Simulation summary

HSE12s predicts that a (100) slab of PtAl3 (Pnma, No. 62) (6.8 Å film) has a N(E) within ~0.2 eV of E_F of 0.133 states/eV per atom.
DFT-PBEsol predicts that a (110) slab of Fe2Co (I4/mmm, No. 139) (4.0 Å film) has a N(E) within ~0.2 eV of E_F of 0.972 states/eV per atom, a spin polarisation of the electronic states near the Fermi level of -58.11 % and a largest atomic spin magnetic moment of 2.704 μB.
DFT-PBEsol gives NiAgSe3 (C2/m) a N(E) within ~0.2 eV of E_F of 0.422 states/eV per atom, a G_VRH of 21.93 GPa, an E_VRH of 60.86 GPa, a Voigt-Reuss-Hill Poisson ratio ν_VRH of 0.388, an aggregate compressional wave velocity V_P of 4.152 km s⁻¹ and a speed of sound (shear waves, polycrystal) of 1.778 km s⁻¹.
DFT (LDA) predicts that a (010) slab of Ca3Ga4Al2 (C2/m, No. 12) (8.8 Å film) has a N(E) within ~0.2 eV of E_F of 0.614 states/eV per atom.
DFT-PBEsol predicts that a (10-10) slab of Y3CuAl3Ge2 (P-62m, No. 189) (6.0 Å film) has a N(E) within ~0.2 eV of E_F of 0.339 states/eV per atom.
DFT-HSE06 gives the (110) surface of Y8RuCu2 (C2/m) (9.6 Å film) a N(E) within ~0.2 eV of E_F of 0.866 states/eV per atom.
SOGGA gives a (11-20) slab of CuFeSb (R3m, No. 160) (4.1 Å film) a N(E) within ~0.2 eV of E_F of 0.818 states/eV per atom, a spin polarisation of the electronic states near the Fermi level of -26.90 % and a largest atomic spin magnetic moment of 3.045 μB.
DFT-HSE06 predicts that a (11-20) slab of ScCuIn (P6_3/mmc, No. 194) (9.0 Å film) has a N(E) within ~0.2 eV of E_F of 0.588 states/eV per atom.